First-principles data

Compound; Space group; Case; Method; Remark; Result
TaNbWRu; F4̄3m, No. 216; (110) surface, t_film = 6.7 Å; r2SCAN meta-GGA; -; WF 4.6 eV
ZrPo; P63/mmc; (10-10) surface, 16.3 Å film; DFT (PBEsol); -; WF 3.6 eV
barium zincate (BaZnO₂); Pna2₁, No. 33; (010) surface, t_film = 11.0 Å; r2SCAN meta-GGA; -; electron affinity χ 1.2 eV
Cu₂CdSiSe₄; Aem2, No. 39; -; PET-MAD-S 1.6 (machine-learned potential); -; enthalpy of formation -0.4 eV/atom
Ba₃Zn₂P₄; C2/m, No. 12; -; DFT (PBEsol); -; enthalpy of formation -0.9 eV/atom
PbCl2-type stannous chloride; -; gold substitutional on tin, sublattice concentration 1/8; TPSS; -; "total spin magnetic moment of the cell 1 μB; maximum site-projected spin moment 0.424 μB"
Zr₃Ni₄Si₄; Immm, No. 71; hafnium substitutional on zirconium (12-fold site), sublattice concentration 1/9; rVV10; -; electronic DOS in a window of about ±0.4 eV centered on the Fermi energy 0.414 states/eV per atom
Ca₄Ir; Pm3̄m, No. 221; -; mBEEF; -; electronic DOS in a window of about ±0.4 eV centered on the Fermi energy 0.619 states/eV per atom
Co₂Ga₃; P3̄m1, No. 164; -; HSE06 hybrid DFT; -; electronic DOS in a window of about ±0.4 eV centered on the Fermi energy 0.542 states/eV per atom
ZnMnAsO; P4/nmm; -; r2SCAN+rVV10; -; maximum site-projected spin moment 3.869 μB
Pb₄GeTe₅; I4, No. 79; -; AM05; -; electron effective mass 0.28 mₑ
Cd₄SSe₂Te; Amm2, No. 38; -; MACE-MPA-0 (machine-learned potential); -; atomic volume 31 Å^3/atom
NbRuRhAl; -; thin film exposing the (110) face, approximately 8 Å thick, with Ga on the outermost Al sites; DFT-LDA; -; theoretical band gap 0.0 eV
V₆IrGa; Pm3̄, No. 200; lithium substitutional on gallium, sublattice concentration 1/4; MACE-MPA-0 (machine-learned potential); -; ΔE_sub 2.5 eV
Ca₅Si₂Bi; Fmmm, No. 69; neutral missing bismuth atom, simulation box of 32 atoms; DFT (PBEsol); -; electronic DOS in a window of about ±0.4 eV centered on the Fermi energy 0.417 states/eV per atom
TiAl3-type Pd₃In; I4/mmm, No. 139; iridium substitutional on indium, sublattice concentration 1/8; MVS; -; electronic DOS in a window of about ±0.4 eV centered on the Fermi energy 0.622 states/eV per atom
TiFe₆Sn₆; P6/mmm, No. 191; indium substitutional on tin (site 1 of 3), sublattice concentration 1/18; r2SCAN+rVV10; not the ground state; "electronic DOS in a window of about ±0.4 eV centered on the Fermi energy 0.453 states/eV per atom; degree of spin polarisation around E_F -22.31 %; total spin magnetic moment of the cell 46.56 μB; maximum site-projected spin moment 2.673 μB"
Ti₂ZrMoSe₈; C2/m, No. 12; -; vdW-DF-C09; doubtful: it includes the strain energy of another functional's geometry; enthalpy of formation -1.0 eV/atom
MgZrCu₄; F4̄3m, No. 216; neutral magnesium-on-zirconium antisite defect, supercell size: 24 atoms, reference: pure elements; HSE06 hybrid DFT; doubtful: it includes the strain energy of another functional's geometry; formation energy -0.1 eV
barium nitride hydride (Ba₂NH); P3̄m1, No. 164; -; PET-OMAD-S (machine-learned potential); -; "elastic tensor component C44 17.95 GPa; Poisson's ratio (Hill) 0.262; polycrystalline longitudinal sound velocity 3.061 km/s; v_t (polycrystal) 1.738 km/s; θ_D from elastic constants 204.1 K"
K₂SrZn₂S₄; C2/m, No. 12; -; PET-OMat-S (machine-learned potential); without LO-TO splitting; maximum zone-center phonon frequency (no LO-TO splitting) 313 cm-1
BaZnGa; P6₃/mmc, No. 194; strontium substitutional on barium, sublattice concentration 1/8; r2SCAN meta-GGA; -; "cell parameter a 4.391 Å; c 10.18 Å; avg. dopant–NN distance (12 neighbors) 3.554 Å; ΔV_atom/V_atom -1.288 %"
GeSi₅; P2, No. 3; carbon substitutional on germanium, sublattice concentration 1/8; HSE06 hybrid DFT; -; "theoretical max. energy gap near E_F 1.033 eV; theoretical highest occupied to lowest unoccupied eigenvalue gap 1.033 eV"
TaPd; P4/nmm, No. 129; (110) surface, t_film = 4.6 Å; DFT (PBEsol); -; WF 4.4 eV